Computed values

DFT-r2SCAN gives rhombohedral Ni3Zr (space group R-3m, No. 166) an imaginary part of the dielectric constant due to interband transitions at 0.5 eV of 11, an imaginary part of the dielectric constant due to interband transitions at 0.75 eV of 25, an imaginary part of the dielectric constant due to interband transitions at 1 eV of 28, an imaginary part of the dielectric constant due to interband transitions at 1.25 eV of 40, an imaginary part of the dielectric constant due to interband transitions at 1.5 eV of 41 and an imaginary part of the dielectric constant due to interband transitions at 2 eV of 35.

r2SCAN+rVV10 gives tetragonal InNiTe2 (space group I-42d, No. 122) a shortest Ni–Te bond length of 2.48 angstrom and a shortest In–Te bond length of 2.84 angstrom.